Compound & Symmetry & System & Functional & Heat of solution of boron on the carbon sublattice [eV] & Heat of solution of boron on the carbon sublattice at the solubility limit [eV] & Volume change per B atom substituting for C [Å^3] \\
\hline
Ti5Si2C3 & R-3m & dilute B solute & r²SCAN & 0.22 & 1.36 & 3.3 \\